First-principles data

crystal & symmetry & functional & net spin moment [μB per atom] \\
\hline
Cu$_{2}$ZrAs$_{2}$ & Cmcm, orthorhombic & DFT-r2SCAN & 0.00 \\
K2PtCl6-type ZrRb$_{2}$I$_{6}$ & - & r2SCAN+rVV10 & 0.00 \\